compound & method & remark & work of separation [J/m²] \\
\hline
the Σ41 (540)[001] symmetric tilt grain boundary in bcc W & r2SCAN & not checked against measurements & 5.58 \\
Σ81 (778)[1-10] symmetric tilt grain boundary in bcc Mo & PBEsol & not checked against measurements & 4.69 \\
Σ93 (825)[11-2] symmetric tilt grain boundary in fcc Ir & PBEsol & not checked against measurements & 4.84 \\
Σ3 [1$\bar{1}$0] asymmetric tilt grain boundary with (7 7 $\bar{1}$1)/($\bar{5}$ $\bar{5}$ 13) boundary planes in fcc Al & RPBE & not checked against measurements & 1.36 \\